First-principles data

CrAu8 [I4/mmm] | DFT (PBEsol) | volume: 16.8 Å³/atom
ZnCd4SSe4 [Imm2] | DFT (r2SCAN) (remark: without LO-TO splitting) | highest zone-center phonon frequency: 270 cm-1